First-principles data

Formula & Space group & Case & Method & Result \\
\hline
Ni₂Ru(CN)₆ & P3̄1m & - & DFT-r2SCAN & net magnetic moment 0.0 μB per atom \\
HgTeI₆ & P1 & - & DFT-PBE & calculated least direct gap 1.73 eV \\
Cs2Zn3S4 & C222 & - & DFT-PBE & net magnetic moment 0.0 μB per atom \\
NiBO₃ & R3̄ & compare: mixture & RPBE against the same mixture & energy in RPBE above the mixture of its competing phases 56 meV per atom \\
MnFeIn₂O₆ & Pc & - & r2SCAN+U & net magnetic moment 0.4 μB per atom \\
GdNbReB₆ & Pmma & - & DFT-r2SCAN & formation energy -0.7 eV per atom \\
Ta₂PdSi & I4/mcm & - & DFT-PBE & density 12.73 g/cm³; energy above competing phases 214 meV/atom; cohesive energy 6.49 eV/atom; states at Fermi level 0.86 per eV per atom \\
Rb₂KScF₆ & R3 & compare: structure & PBE against the same structure & energy in PBE above the lower structure in its try's report 23 meV per atom \\